First-principles data

Q: What does LDA (VWN) give for YPdSn2 [No. 129]?
A: The density of electronic states g(E) within roughly 0.2 eV on either side of the Fermi level is 0.531 states/eV per atom.

Q: What does r2SCAN-L give for LaCuGe [No. 194]?
A: The density of electronic states g(E) within roughly 0.2 eV on either side of the Fermi level is 0.291 states/eV per atom.

Task: estimate the HISS result for Ni3InSnS2 [No. 166].
Answer: density of electronic states g(E) within roughly 0.2 eV on either side of the Fermi level 0.273 states/eV per atom

Q: What does DFT-PBEsol give for Ta2PtNiCu2Al2 [No. 115]?
A: The density of electronic states g(E) within roughly 0.2 eV on either side of the Fermi level is 0.451 states/eV per atom, the polycrystalline shear modulus in the Voigt-Reuss-Hill approximation is 46.86 GPa, the VRH Young's modulus is 130.3 GPa, the elastic stiffness coefficient c11 is 280.8 GPa, the elastic stiffness coefficient c12 is 123.3 GPa and the elastic stiffness coefficient c13 is 186.6 GPa.

Q: What does DFT (LDA) give for zinc diphosphide [No. 160]?
A: The density of electronic states g(E) within roughly 0.2 eV on either side of the Fermi level is 0.321 states/eV per atom and the average band velocity magnitude at EF is 9.498 10⁵ m/s.

Q: What does r2SCAN+rVV10 give for Hf2VSe3Te3 [No. 156]?
A: The density of electronic states g(E) within roughly 0.2 eV on either side of the Fermi level is 0.353 states/eV per atom, the degree of spin polarisation around EF is 58.18 % and the largest on-site spin moment is 1.637 μ_B.

Q: What does DFT-r2SCAN give for ScInGa2N4 [No. 123]?
A: The density of electronic states g(E) within roughly 0.2 eV on either side of the Fermi level is 0.064 states/eV per atom.

Task: estimate the vdW-DF3-opt2 result for Zr2CrAg [No. 123] (biaxially strained by -1% in the (001) plane).
Answer: density of electronic states g(E) within roughly 0.2 eV on either side of the Fermi level 1.035 states/eV per atom and average band velocity magnitude at EF 3.011 10⁵ m/s

Task: estimate the SG4 result for PdAg5 [No. 65].
Answer: density of electronic states g(E) within roughly 0.2 eV on either side of the Fermi level 0.270 states/eV per atom

Task: estimate the r2SCAN+rVV10 result for iron monosilicide [No. 14] (+1.6% uniaxial strain parallel to [100]).
Answer: density of electronic states g(E) within roughly 0.2 eV on either side of the Fermi level 0.520 states/eV per atom, degree of spin polarisation around EF -82.40 % and largest on-site spin moment 1.122 μ_B

Q: What does r2SCAN+rVV10 give for WSnS2Se2 [No. 164]?
A: The density of electronic states g(E) within roughly 0.2 eV on either side of the Fermi level is 0.240 states/eV per atom.

Task: estimate the HISS result for Mo4Ag [No. 87].
Answer: density of electronic states g(E) within roughly 0.2 eV on either side of the Fermi level 0.707 states/eV per atom

Task: estimate the mBEEF result for Mn2FePtCo2 [P4mm].
Answer: density of electronic states g(E) within roughly 0.2 eV on either side of the Fermi level 0.427 states/eV per atom, degree of spin polarisation around EF 20.35 % and largest on-site spin moment 3.658 μ_B

Q: What does DFT (LDA) give for Pd6AgAl2 [No. 69] (keeping the Pd6CuAl2 lattice)?
A: The density of electronic states g(E) within roughly 0.2 eV on either side of the Fermi level is 0.349 states/eV per atom.

Task: estimate the DFT-PBEsol result for Hg3GeS2Se2 [No. 65].
Answer: density of electronic states g(E) within roughly 0.2 eV on either side of the Fermi level 0.283 states/eV per atom

Task: estimate the DFT-r2SCAN result for Zr2OsSi2 [C2/m] (on the lattice of Zr2FeSi2).
Answer: density of electronic states g(E) within roughly 0.2 eV on either side of the Fermi level 0.399 states/eV per atom, polycrystalline shear modulus in the Voigt-Reuss-Hill approximation 118.2 GPa, VRH Young's modulus 302.9 GPa, Voigt-Reuss-Hill Poisson ratio ν_VRH 0.281, polycrystalline P-wave velocity 6.601 km/s and S-wave velocity of the polycrystalline material 3.644 km/s

Task: estimate the DFT-r2SCAN result for TiCr2 [Fd-3m] (at 4 GPa).
Answer: density of electronic states g(E) within roughly 0.2 eV on either side of the Fermi level 0.494 states/eV per atom

Task: estimate the DFT (LDA) result for V2MoAl [No. 131] (-1% uniaxial strain parallel to [110]).
Answer: density of electronic states g(E) within roughly 0.2 eV on either side of the Fermi level 1.442 states/eV per atom

Q: What does DFT-r2SCAN give for Ag4NiIn3 [No. 10]?
A: The density of electronic states g(E) within roughly 0.2 eV on either side of the Fermi level is 0.317 states/eV per atom.

Q: What does DFT-r2SCAN give for ordered W0.25Mo0.75 [No. 10] (+1.5% uniaxial strain parallel to [001])?
A: The density of electronic states g(E) within roughly 0.2 eV on either side of the Fermi level is 0.530 states/eV per atom, the average band velocity magnitude at EF is 7.500 10⁵ m/s, the strain energy Es is 3.697 meV atom⁻¹ and the σ (uniaxial, tension positive) is 5.128 GPa.

Task: estimate the DFT-r2SCAN result for Hf3Zr3GeSi2 [P-62m].
Answer: density of electronic states g(E) within roughly 0.2 eV on either side of the Fermi level 0.490 states/eV per atom, polycrystalline shear modulus in the Voigt-Reuss-Hill approximation 77.90 GPa, VRH Young's modulus 196.2 GPa, elastic stiffness coefficient c11 240.5 GPa, elastic stiffness coefficient c12 84.13 GPa and elastic stiffness coefficient c13 95.49 GPa

Task: estimate the DFT-PBEsol result for MnPd3Zn4 [P4/mmm].
Answer: density of electronic states g(E) within roughly 0.2 eV on either side of the Fermi level 0.401 states/eV per atom, degree of spin polarisation around EF -15.96 % and largest on-site spin moment 2.924 μ_B

Task: estimate the MS-B86bl result for PtCd4 [Ccce] (remark: doubtful).
Answer: density of electronic states g(E) within roughly 0.2 eV on either side of the Fermi level 0.410 states/eV per atom

Task: estimate the DFT-HSE06 result for Ta2Ag3 [No. 139].
Answer: density of electronic states g(E) within roughly 0.2 eV on either side of the Fermi level 0.491 states/eV per atom

Task: estimate the DFT-r2SCAN result for Rb2AgF5 [P4/mmm].
Answer: density of electronic states g(E) within roughly 0.2 eV on either side of the Fermi level 0.651 states/eV per atom

Q: What does DFT-r2SCAN give for Sc4RhCu2In [No. 166] (shear strain of +3% between the [0001] and [1-100] directions)?
A: The density of electronic states g(E) within roughly 0.2 eV on either side of the Fermi level is 0.605 states/eV per atom, the strain energy Es is 1.979 meV atom⁻¹ and the σ_shear is 1.175 GPa.

Task: estimate the DFT-r2SCAN result for In3Ga2AsSb4 [No. 160].
Answer: density of electronic states g(E) within roughly 0.2 eV on either side of the Fermi level 0.027 states/eV per atom

Task: estimate the optB86b-vdW result for TaIr3Al2 [No. 123] (external pressure of 10 GPa).
Answer: density of electronic states g(E) within roughly 0.2 eV on either side of the Fermi level 0.258 states/eV per atom

Q: What does rev-vdW-DF2 give for W5Ta [No. 123]?
A: The density of electronic states g(E) within roughly 0.2 eV on either side of the Fermi level is 0.411 states/eV per atom.

Q: What does MS-PBEl give for Ca3Ga4Al2 [C2/m]?
A: The density of electronic states g(E) within roughly 0.2 eV on either side of the Fermi level is 0.390 states/eV per atom.

Q: What does DFT-PBEsol give for HfNiSiAs [No. 129]?
A: The density of electronic states g(E) within roughly 0.2 eV on either side of the Fermi level is 0.722 states/eV per atom, the degree of spin polarisation around EF is -20.06 % and the largest on-site spin moment is 0.138 μ_B.

Q: What does HSE12s give for WSb4 [C2/c]?
A: The density of electronic states g(E) within roughly 0.2 eV on either side of the Fermi level is 0.157 states/eV per atom.